Simulation summary

Mg2SnSiAs4 (I-4) by LDA (VWN) → hole mass (harmonic mean over directions) 0.216 m_e
VPt3 (P63/mmc), (0001) surface, 4.5 Å film by DFT-HSE06 (remark: doubtful) → work function 5.2 eV
Sn3GeSi10 (R3m), neutral Sn vacancy (VSn) (site 1 of 3), relative to the pure elements, supercell of 42 atoms by PET-OMat-S (machine-learned potential) (remark: doubtful: a label or description may not fit the structure that was computed) → formation energy 1.5 eV
In2Al2NP3 (P3m1), (11-20) surface, 3.8 Å film by DFT-PBEsol → ionization potential 5.6 eV